Calculated properties

1. RbNaBe2P2 (P4mm): PET-MAD-S 1.6 (machine-learned potential) V/N 20 Å³ per atom
2. Pd3Pt2AuIn6 (Immm, orthorhombic): PET-OMat-S (machine-learned potential) formation energy per atom -0.4 eV atom⁻¹